First-principles data

Q: What does MACE-MPA-0 (machine-learned potential) give for Gd3La3Ga2O10 (gadolinium lanthanum gallium oxide) in Fmm2?
A: The minimum optical phonon frequency ω_min at the Γ point (imaginary modes negative) is -148.3 cm^-1.

Task: estimate the GFN1-xTB (tight binding) result for AsB3NP in Cm.
Answer: minimum optical phonon frequency ω_min at the Γ point (imaginary modes negative) 126.8 cm^-1

Task: estimate the SevenNet-0 (machine-learned potential) result for CaPbZr2O6 (calcium lead zirconium oxide) in Pmm2.
Answer: minimum optical phonon frequency ω_min at the Γ point (imaginary modes negative) -109.7 cm^-1

Task: estimate the DFT-LDA result for WMoS4 (tungsten molybdenum sulfide) in P-6m2 (ε_biax = -2% in the (0001) plane).
Answer: minimum optical phonon frequency ω_min at the Γ point (imaginary modes negative) 34.74 cm^-1